At the ωB97M-V/SMD//B3LYP-D4 level, the intermediate in the aqueous cleavage of the Ta-N bond of TaO(OH)2-NHTaO(OH)2 (a cluster model of the oxidised surface of a nitride of Ta) by HF with H3O⁺ (3 further explicit waters, etchant at 1 mol/L, its parts already together, a path on which the metal first binds the new group; at this point: with the bond whole and a new group other than water on the metal) shows a Wiberg index of the scissile Ta–N bond to the leaving group of 0.43, an IAO charge on the central Ta atom of 2.03 e, a net atomic charge of the leaving N from IAO population analysis of -0.93 e and a Wiberg bond order of the new Ta–F bond of 0.60.
At the ωB97M-V/SMD//B3LYP-D4 level, the second transition state in the aqueous cleavage of the Ta-N bond of TaO(OH)2-NHTaO(OH)2 (a cluster model of the oxidised surface of a nitride of Ta) by HF2⁻ (3 further explicit waters, etchant at 1 mol/L, a path on which the metal first binds the new group; at this point: Ta-N breaks and H transfer) shows a Wiberg index of the scissile Ta–N bond to the leaving group of 0.03, an IAO charge on the central Ta atom of 1.97 e and a net atomic charge of the leaving N from IAO population analysis of -0.94 e.
At the ωB97M-V/SMD//B3LYP-D4 level, the first transition state in the aqueous cleavage of the Ta-N bond of TaO(OH)2-NHTaO(OH)2 (a cluster model of the oxidised surface of a nitride of Ta) by H2O2 (keeping its O-O bond) (3 further explicit waters, etchant at 1 mol/L, a path on which the metal first binds the new group; at this point: Ta-O forms) shows a Wiberg index of the scissile Ta–N bond to the leaving group of 0.41, an IAO charge on the central Ta atom of 1.91 e, a net atomic charge of the leaving N from IAO population analysis of -0.96 e and a WBI of the forming Ta–O bond of 0.04.
At the ωB97M-V/SMD//B3LYP-D4 level, the second transition state in the aqueous cleavage of the Ta-N bond of TaO(OH)2-NHTaO(OH)2 (a cluster model of the oxidised surface of a nitride of Ta) by HF (3 further explicit waters, etchant at 1 mol/L, a path on which the metal first binds the new group; at this point: Ta-N breaks) shows a Wiberg index of the scissile Ta–N bond to the leaving group of 0.04, an IAO charge on the central Ta atom of 2.06 e and a net atomic charge of the leaving N from IAO population analysis of -0.94 e.